Within r2SCAN, Ti2TaFe (#139) is found to have a volume of 15.5 Å³ per atom.